DFT results

DFT (r2SCAN) run on A15 V3Au, -1.6% isotropic strain within the (110) plane finished: D_calc = 10.40 g/cm3, mean nearest-neighbor separation = 2.465 Å, shortest V–X distance (X in the first shell) = 2.381 Å, distance from vanadium to the furthest atom in its first coordination sphere = 3.015 Å, strain perpendicular to the (110) plane = 1.720 %
DFT (r2SCAN) run on La2CoIrGe2 [P-4m2] finished: D_calc = 8.606 g/cm3, mean nearest-neighbor separation = 2.692 Å, Co–neighbour distance averaged over the 4 closest atoms = 2.508 Å, Ir–neighbour distance averaged over the 4 closest atoms = 2.508 Å
DFT (r2SCAN) run on trigonal InGaAs2 [P3m1] finished: D_calc = 5.423 g/cm3, mean nearest-neighbor separation = 2.518 Å, length of lattice vector a = 4.163 Å, lattice constant c = 20.46 Å, mean distance between the arsenic site and the 4 closest atoms = 2.554 Å
DFT (r2SCAN) run on AgCdSn [I4mm] finished: D_calc = 8.561 g/cm3, mean nearest-neighbor separation = 2.995 Å, length of lattice vector a = 3.176 Å, lattice constant c = 13.04 Å, mean distance between the cadmium site and the 12 closest atoms = 3.152 Å
DFT (r2SCAN) run on cubic Pd3In [Pm-3m], -1% uniaxial deformation along [001] finished: D_calc = 11.28 g/cm3, mean nearest-neighbor separation = 2.820 Å, shortest In–X distance (X in the first shell) = 2.820 Å, distance from indium to the furthest atom in its first coordination sphere = 2.841 Å, mean transverse strain ε_trans = 0.458 %
DFT (r2SCAN) run on monoclinic Tl2Ti2O7 [C2/m] finished: D_calc = 6.374 g/cm3, mean nearest-neighbor separation = 1.899 Å, length of lattice vector a = 6.657 Å, b lattice parameter = 9.316 Å, lattice constant c = 5.272 Å, conventional unit cell angle β = 100.8 degrees
DFT (r2SCAN) run on monoclinic Sc2InAl3As6 [Pm] finished: D_calc = 5.127 g/cm3, mean nearest-neighbor separation = 2.644 Å, length of lattice vector a = 6.638 Å, b lattice parameter = 3.801 Å, lattice constant c = 9.439 Å, conventional unit cell angle β = 90.47 degrees
r²SCAN+rVV10 run on trigonal Hf2SSe3 [P-3m1] finished: D_calc = 7.048 g/cm3, mean nearest-neighbor separation = 2.617 Å, length of lattice vector a = 7.438 Å, lattice constant c = 6.156 Å, mean distance between the hafnium site and the 6 closest atoms = 2.637 Å
DFT (r2SCAN) run on trigonal Ga3AsSb2 [P-3m1] finished: D_calc = 6.613 g/cm3, mean nearest-neighbor separation = 2.742 Å, length of lattice vector a = 3.880 Å, lattice constant c = 10.16 Å, mean distance between the gallium site and the 6 closest atoms = 2.813 Å
DFT (r2SCAN) run on orthorhombic ZrTa2Pd3Zn6 [Imm2] finished: D_calc = 10.50 g/cm3, mean nearest-neighbor separation = 2.676 Å, length of lattice vector a = 4.435 Å, b lattice parameter = 13.30 Å, lattice constant c = 6.247 Å, mean distance between the tantalum site and the 8 closest atoms = 2.679 Å
DFT (r2SCAN) run on orthorhombic MoC [Cmcm] finished: D_calc = 7.966 g/cm3, mean nearest-neighbor separation = 2.130 Å, length of lattice vector a = 3.025 Å, b lattice parameter = 9.969 Å, lattice constant c = 2.986 Å, mean distance between the carbon site and the 2 closest atoms = 2.130 Å [observed: MoC (hexagonal close-packed): density 8.88 g/cm³ (theoretical density)]
DFT (r2SCAN) run on rhombohedral RbYTe2 [R3m] finished: D_calc = 4.714 g/cm3, mean nearest-neighbor separation = 3.246 Å, length of lattice vector a = 4.501 Å, lattice constant c = 25.88 Å, mean distance between the rubidium site and the 6 closest atoms = 3.673 Å
DFT (r2SCAN) run on LiSr2AgAs2 [P-6m2] finished: D_calc = 4.991 g/cm3, mean nearest-neighbor separation = 2.845 Å, length of lattice vector a = 4.516 Å, lattice constant c = 8.287 Å, mean distance between the arsenic site and the 3 closest atoms = 2.607 Å
DFT (r2SCAN) run on rhombohedral Hg5S3Se2 [R3m] finished: D_calc = 7.613 g/cm3, mean nearest-neighbor separation = 2.597 Å, length of lattice vector a = 4.262 Å, lattice constant c = 52.30 Å, mean distance between the mercury site and the 4 closest atoms = 2.613 Å
DFT (r2SCAN) run on tetragonal NbMoCu6 [P4/mmm] finished: D_calc = 9.218 g/cm3, mean nearest-neighbor separation = 2.544 Å, length of lattice vector a = 4.153 Å, lattice constant c = 5.955 Å, mean distance between the copper site and the 12 closest atoms = 2.680 Å
DFT (r2SCAN) run on hexagonal Sc2C [P6_3mc] finished: D_calc = 3.159 g/cm3, mean nearest-neighbor separation = 2.278 Å, length of lattice vector a = 3.326 Å, lattice constant c = 11.18 Å, mean distance between the carbon site and the 6 closest atoms = 2.281 Å